| Formula | Symmetry | Method | Result |
|---|---|---|---|
| Ru5Ta4Mg | P4/mmm, No. 123 | r²SCAN | electrons per atom (filled shells, Ta 5d) 3.8; band centre from the Fermi level (filled shells, Ta 5d) -3.78 eV; electrons per atom (filled shells, Ru 4d) 7.4; band centre from the Fermi level (filled shells, Ru 4d) -3.43 eV |
| C12H6N2O9Re2 | P-1 | r2SCAN+rVV10 | electrons per atom (filled shells, N 2p) 3.8; band centre from the valence band top (filled shells, N 2p) -5.84 eV; electrons per atom (filled shells, H 1s) 0.6; band centre from the valence band top (filled shells, H 1s) -6.58 eV |
| GaIn2Ag | P4/mmm, No. 123 | r²SCAN | electrons per atom (filled shells, Ag 4d) 9.8; band centre from the Fermi level (filled shells, Ag 4d) -5.26 eV; electrons per atom (filled shells, In 5s) 1.2; band centre from the Fermi level (filled shells, In 5s) -5.16 eV; electrons per atom (filled shells, In 5p) 2.0; band centre from the Fermi level (filled shells, In 5p) -3.76 eV |
| C19H18FNO | P21 | r2SCAN+rVV10 | electrons per atom (filled shells, N 2p) 3.8; band centre from the valence band top (filled shells, N 2p) -5.85 eV; electrons per atom (filled shells, F 2p) 5.3; band centre from the valence band top (filled shells, F 2p) -4.91 eV |
| AgSb2TeSe3 | R-3m, No. 166 | r2SCAN+rVV10 | electrons per atom (filled shells, Ag 4d) 9.8; band centre from the Fermi level (filled shells, Ag 4d) -4.05 eV; electrons per atom (filled shells, Sb 5s) 1.9; band centre from the Fermi level (filled shells, Sb 5s) -8.65 eV; electrons per atom (filled shells, Sb 5p) 2.5; electrons per atom (filled shells, Te 5s) 1.9 |
| Zn4Rh2Ni | I4/mmm, No. 139 | r²SCAN | electrons per atom (filled shells, Ni 3d) 9.1; band centre from the Fermi level (filled shells, Ni 3d) -1.42 eV; electrons per atom (filled shells, Rh 4d) 8.8; band centre from the Fermi level (filled shells, Rh 4d) -2.33 eV; electrons per atom (filled shells, Zn 3d) 10; band centre from the Fermi level (filled shells, Zn 3d) -7.06 eV |
| Ba8IrAg2 | C2/m | r2SCAN+rVV10 | electrons per atom (filled shells, Ba 5p) 6.0; band centre from the Fermi level (filled shells, Ba 5p) -14.41 eV; electrons per atom (filled shells, Ir 5d) 8.8; band centre from the Fermi level (filled shells, Ir 5d) -2.16 eV; electrons per atom (filled shells, Ag 4d) 9.9; band centre from the Fermi level (filled shells, Ag 4d) -4.94 eV |
| MnAg4Sb2S6 | P2_1/c, No. 14 | r²SCAN | electrons per atom (filled shells, Sb 5p) 2.5; electrons per atom (filled shells, S 3p) 4.8; band centre from the valence band top (filled shells, S 3p) -3.13 eV |
| SrGeIrO6 | P-31c, No. 163 | r²SCAN | electrons per atom (filled shells, Ge 4s) 0.6; band centre from the valence band top (filled shells, Ge 4s) -7.51 eV; electrons per atom (filled shells, Ge 4p) 0.9; band centre from the valence band top (filled shells, Ge 4p) -4.99 eV; electrons per atom (filled shells, Ir 5d) 6.0; band centre from the valence band top (filled shells, Ir 5d) -4.78 eV |
| Au2PdCa5 | Pbam, No. 55 | r²SCAN | electrons per atom (filled shells, Pd 4d) 9.7; band centre from the Fermi level (filled shells, Pd 4d) -3.20 eV; electrons per atom (filled shells, Au 5d) 9.9; band centre from the Fermi level (filled shells, Au 5d) -4.74 eV |
| Zn6Eu11As12 | C2/m, No. 12 | r2SCAN+rVV10 | electrons per atom (filled shells, Eu 5d) 1.7; electrons per atom (filled shells, Eu 4f) 6.9; band centre from the Fermi level (filled shells, Eu 4f) -0.38 eV; electrons per atom (filled shells, Zn 3d) 10; band centre from the Fermi level (filled shells, Zn 3d) -8.08 eV; electrons per atom (filled shells, As 4s) 1.5 |
| Zn5CuSc6 | Cmmm, No. 65 | r²SCAN | electrons per atom (filled shells, Sc 3d) 2.1; band centre from the Fermi level (filled shells, Sc 3d) -1.64 eV; electrons per atom (filled shells, Cu 3d) 9.7; band centre from the Fermi level (filled shells, Cu 3d) -3.25 eV; electrons per atom (filled shells, Zn 3d) 9.9; band centre from the Fermi level (filled shells, Zn 3d) -7.27 eV |
| Cu2CeLaO2Se2 | P4mm, No. 99 | r²SCAN | electrons per atom (filled shells, Ce 4f) 1.2; band centre from the valence band top (filled shells, Ce 4f) -0.53 eV; electrons per atom (filled shells, Cu 3d) 9.8; band centre from the valence band top (filled shells, Cu 3d) -3.07 eV; electrons per atom (filled shells, O 2p) 4.7; band centre from the valence band top (filled shells, O 2p) -4.71 eV |
| Y3Co2Cu | P4/mmm | r²SCAN | electrons per atom (filled shells, Y 4d) 2.3; band centre from the Fermi level (filled shells, Y 4d) -1.80 eV; electrons per atom (filled shells, Co 3d) 7.8; band centre from the Fermi level (filled shells, Co 3d) -1.75 eV; electrons per atom (filled shells, Cu 3d) 9.7; band centre from the Fermi level (filled shells, Cu 3d) -3.11 eV |
| InPr3O | Pm-3m, No. 221 | r²SCAN | electrons per atom (filled shells, Pr 5d) 2.1; band centre from the Fermi level (filled shells, Pr 5d) -1.99 eV; electrons per atom (filled shells, In 5s) 1.2; band centre from the Fermi level (filled shells, In 5s) -5.66 eV; electrons per atom (filled shells, In 5p) 2.3; band centre from the Fermi level (filled shells, In 5p) -1.70 eV |
| Pt7HfGe2 | I4/mmm, No. 139 | r²SCAN | electrons per atom (filled shells, Hf 5d) 2.9; band centre from the Fermi level (filled shells, Hf 5d) -4.04 eV; electrons per atom (filled shells, Pt 5d) 9.0; band centre from the Fermi level (filled shells, Pt 5d) -3.80 eV; electrons per atom (filled shells, Ge 4s) 1.4; band centre from the Fermi level (filled shells, Ge 4s) -10.18 eV |